1. MoO2Br2(a) → MoO2Br(a) + Br(a) on the Mo(321) surface with a preadsorbed boron density of 16.2 atoms/nm², surface cell area 1.11 nm²: harmonic transition-state theory on rev-vdW-DF2 (remark: this method missed its lab check on clean surfaces' barriers; it may split as it lands; the search may have missed a lower arrangement of the layer; may be too fast, as any rise to the separated fragments isn't counted) 200 °C forward rate constant, log10(k/s⁻¹) 9.5, 300 °C forward rate constant, log10(k/s⁻¹) 10.0, 400 °C forward rate constant, log10(k/s⁻¹) 10.4
2. reaction Ru(chd)(CO)3* → Ru(chd)(CO)2* + CO* on Ru(0001) precovered with 3.8 CO per nm², 1.59 nm² cell, chd: 1,3-cyclohexadiene: harmonic transition-state theory on RPBE//rev-vdW-DF2 (remark: may be too fast, as any rise to the separated fragments isn't counted) 200 °C forward rate constant, log10(k/s⁻¹) 12.9, 300 °C forward rate constant, log10(k/s⁻¹) 13.1, 400 °C forward rate constant, log10(k/s⁻¹) 13.1, log10(s_r) at 300 °C, with s_r the reactive sticking coefficient without blocking by the layer -0.9
3. HCOOH(a) → HCOO(a) + H(a) on the Rh(211) surface with a preadsorbed chlorine density of 5.6 atoms/nm², surface cell area 1.07 nm²: harmonic transition-state theory on optB88-vdW//rev-vdW-DF2 (remark: the same calculation in rev-vdW-DF2 missed its lab check on clean surfaces' barriers) 200 °C forward rate constant, log10(k/s⁻¹) 8.0, 300 °C forward rate constant, log10(k/s⁻¹) 8.9, 400 °C forward rate constant, log10(k/s⁻¹) 9.5, base-10 logarithm of the per-site reverse rate constant in s⁻¹ at 300 °C and unit coverages 7.9
4. surface decomposition of C2H5* to C2H4* + H* on the Al termination of Ni2Al3(10-11): harmonic transition-state theory on optB88-vdW//rev-vdW-DF2 (remark: the same calculation in rev-vdW-DF2 missed its lab check on barriers) 200 °C forward rate constant, log10(k/s⁻¹) 1.1, 300 °C forward rate constant, log10(k/s⁻¹) 3.2, 400 °C forward rate constant, log10(k/s⁻¹) 4.6, base-10 logarithm of the per-site reverse rate constant in s⁻¹ at 300 °C and unit coverages 0.4
5. bond-breaking step IrF6* → IrF5* + fluorine adatom on iridium (111) with a preadsorbed CO density of 5.8 nm⁻², surface cell area 1.03 nm²: harmonic transition-state theory on RPBE//rev-vdW-DF2 (remark: may be too fast, as any rise to the separated fragments isn't counted) 200 °C forward rate constant, log10(k/s⁻¹) 11.4, 300 °C forward rate constant, log10(k/s⁻¹) 11.7, 400 °C forward rate constant, log10(k/s⁻¹) 11.8, log10(s_r) at 300 °C, with s_r the reactive sticking coefficient without blocking by the layer -3.5
6. step Si2H6* + Cl* → SiH3SiH2* + HCl* on Si-terminated CoSi2(111) at a pre-existing Cl coverage of 9.0 per nm², surface cell area 1.12 nm²: harmonic transition-state theory on rev-vdW-DF2 (remark: this method missed its lab check on clean surfaces' barriers; the surface itself rearranges; the layer rearranges into a higher form than its reference, and a lower one may exist; the barrier may be too high, as the path starts above the reactants' lowest state; may include a further rebuilding of the surface) log10 of the forward reaction rate per site in s⁻¹ at unit coverages and 200 °C -12.6, log10 of the forward reaction rate per site in s⁻¹ at unit coverages and 300 °C -8.4, log10 of the forward reaction rate per site in s⁻¹ at unit coverages and 400 °C -5.5
7. Al(acac)I2* → AlI2* + acac* step on the aluminum-terminated NiAl(100) surface, acac: acetylacetonate: harmonic transition-state theory on optB88-vdW//rev-vdW-DF2 (remark: the same calculation in rev-vdW-DF2 missed its lab check on barriers; a lower path, on which other bonds change too, may exist; only an estimate, as no saddle converged) 200 °C forward rate constant, log10(k/s⁻¹) 5.0, 300 °C forward rate constant, log10(k/s⁻¹) 6.5, 400 °C forward rate constant, log10(k/s⁻¹) 7.5, log10 of the reactive sticking coefficient at 300 °C 0.0
8. reaction Ru(Me-amd)2(CO)2* → Ru(Me-amd)(CO)2* + Me-amd* on Al-terminated RuAl(100) precovered with 14.9 Al per nm², 1.61 nm² cell, Me-amd: N,N'-dimethylacetamidinate: harmonic transition-state theory on rev-vdW-DF2 (remark: this method missed its lab check on clean surfaces' barriers; the surface itself rearranges; the layer is metastable; DFT didn't follow the whole path; may be too fast, as any rise to the separated fragments isn't counted) 200 °C forward rate constant, log10(k/s⁻¹) 5.7, 300 °C forward rate constant, log10(k/s⁻¹) 6.7, 400 °C forward rate constant, log10(k/s⁻¹) 7.5, log10 of the reactive sticking coefficient at 300 °C 0.0
9. the reaction SiH2OCH3* → SiHOCH3* + H* on Si-terminated HfSi(210) (axes b < c < a): harmonic transition-state theory on RPBE//rev-vdW-DF2 200 °C forward rate constant, log10(k/s⁻¹) 10.8, 300 °C forward rate constant, log10(k/s⁻¹) 11.3, 400 °C forward rate constant, log10(k/s⁻¹) 11.6, base-10 logarithm of the per-site reverse rate constant in s⁻¹ at 300 °C and unit coverages 11.7
10. reaction cyclo[CCHCHCHCH]* → cyclo[CCCHCHCH]* + H* on Al-terminated D023-ZrAl3(110): harmonic transition-state theory on optB88-vdW//rev-vdW-DF2 (remark: the same calculation in rev-vdW-DF2 missed its lab check on barriers) 200 °C forward rate constant, log10(k/s⁻¹) 2.9, 300 °C forward rate constant, log10(k/s⁻¹) 4.6, 400 °C forward rate constant, log10(k/s⁻¹) 5.8, base-10 logarithm of the per-site reverse rate constant in s⁻¹ at 300 °C and unit coverages 4.2
11. reaction SiH4* → SiH3* + H* on Ni/Si-terminated NiSi(111) with 1.9 dmap (1-dimethylamino-2-propoxide) per nm² preadsorbed, 1.54 nm² cell, dmap: 1-dimethylamino-2-propoxide: harmonic transition-state theory on RPBE//rev-vdW-DF2 (remark: an adsorbed state may be short-lived; the layer has a lower arrangement that the search missed) 200 °C forward rate constant, log10(k/s⁻¹) 4.7, 300 °C forward rate constant, log10(k/s⁻¹) 6.1, 400 °C forward rate constant, log10(k/s⁻¹) 7.0
12. reaction Mo((CH3)3CN)(N(CH3)2)2* → Mo(N(CH3)2)2* + (CH3)3CN* on Si-terminated Mo5Si3(110): harmonic transition-state theory on r2SCAN+rVV10//rev-vdW-DF2 (remark: the same calculation in rev-vdW-DF2 missed its lab check on barriers; no saddle was found on the path) 200 °C forward rate constant, log10(k/s⁻¹) 8.8, 300 °C forward rate constant, log10(k/s⁻¹) 9.7, 400 °C forward rate constant, log10(k/s⁻¹) 10.3, base-10 logarithm of the per-site reverse rate constant in s⁻¹ at 300 °C and unit coverages 0.1
13. reaction Mo((CH3)3CN)2(N(CH3)2)2* + H* → Mo((CH3)3CN)2(N(CH3)2)* + HN(CH3)2* on Si-terminated Mo3Si(110): harmonic transition-state theory on optB88-vdW//rev-vdW-DF2 (remark: the same calculation in rev-vdW-DF2 missed its lab check on barriers; a lower path, on which other bonds change too, may exist) log10 of the forward reaction rate per site in s⁻¹ at unit coverages and 200 °C 1.0, log10 of the forward reaction rate per site in s⁻¹ at unit coverages and 300 °C 3.3, log10 of the forward reaction rate per site in s⁻¹ at unit coverages and 400 °C 5.0
14. reaction HCl* → Cl* + H* on Si-terminated tetragonal WSi2(112) precovered with 8.0 Cl per nm², surface cell area 1.24 nm²: harmonic transition-state theory on rev-vdW-DF2 (remark: this method missed its lab check on clean surfaces' barriers; the surface itself rearranges; the layer rearranges into a lower form than its reference; the layer has a lower arrangement that the search missed; counts from the reactant's rearranged layer; may include a further rebuilding of the surface) 200 °C forward rate constant, log10(k/s⁻¹) 6.0, 300 °C forward rate constant, log10(k/s⁻¹) 6.9, 400 °C forward rate constant, log10(k/s⁻¹) 7.5
15. the reaction CH3N(CH2)CH2CH(CH3)O* → CH3NCH2CH(CH3)O* + CH2* on Al/Cu-terminated θ-CuAl2(101): harmonic transition-state theory on rev-vdW-DF2 (remark: this method missed its lab check on barriers; the surface itself rearranges) 200 °C forward rate constant, log10(k/s⁻¹) 2.4, 300 °C forward rate constant, log10(k/s⁻¹) 4.4, 400 °C forward rate constant, log10(k/s⁻¹) 5.8
16. reaction Si2H6* → 2 SiH3* on Si-terminated tetragonal MoSi2(112) precovered with 2.4 (CH3)3CN per nm², surface cell area 1.65 nm²: harmonic transition-state theory on optB88-vdW//rev-vdW-DF2 (remark: the same calculation in rev-vdW-DF2 missed its lab check on clean surfaces' barriers) 200 °C forward rate constant, log10(k/s⁻¹) -3.8, 300 °C forward rate constant, log10(k/s⁻¹) -1.3, 400 °C forward rate constant, log10(k/s⁻¹) 0.4, base-10 logarithm of the per-site reverse rate constant in s⁻¹ at 300 °C and unit coverages -4.3, log10(s_r) at 300 °C, with s_r the reactive sticking coefficient without blocking by the layer -12.7